Crystal & Case & Theory & Remark & Electron affinity [eV] \\
\hline
In₂AlGaS₃Se & two-dimensional crystal & TPSS & doubtful & 4.10 \\